formula  space group  case  functional  remark  result
BeCdSSe  P3m1  (11-20) surface, 5.7 Å film  HSE06  -  surface energy σ 0.1 J/m²
TaNb2Mo5  I4/mmm  neutral molybdenum on the niobium site, 32-atom cell  r²SCAN  -  density of states within about 0.4 eV of the Fermi energy 0.528 states/eV per atom
L12 AgCu3  -  (111) face, 8.6 Å film  HSE06  -  electron work function 4.5 eV
Sr2CrN3  P-1  (001) face, 12.1 Å film  PBEsol  -  E_vac − E_CBM 2.4 eV
ScAgGe  P-62m  (10-10) face, 13.8 Å film  LDA  -  electron work function 4.0 eV
WMoRuIr  Pmmm  neutral iridium vacancy defect, 32-atom cell  HSE06  -  density of states within about 0.4 eV of the Fermi energy 0.584 states/eV per atom
ScCoIn5  P4/mmm  neutral Sc-on-Co antisite, 28-atom cell  r²SCAN  -  average outward breathing displacement of the defect's nearest neighbours 0.145 Å; largest atomic shift in the host crystal 0.145 Å
AuAgIn  P3m1  -  TM  doubtful  density of states within about 0.4 eV of the Fermi energy 0.294 states/eV per atom
MgHg2ZnS4  P3m1  -  HSE06  -  formation energy from the elements -0.7 eV per atom
CsKAl2Te4  C2  -  r²SCAN  -  bulk modulus B0 12 GPa
Cr5B2P  Fmmm  antimony substituting for chromium (9-fold site), 1 in 20  LDA  -  density of states within about 0.4 eV of the Fermi energy 1.004 states/eV per atom
Fe2Si  P-62m  (10-10) surface, 5.6 Å film  PET-OMat-S (machine-learned potential)  -  surface energy σ 2.2 J/m²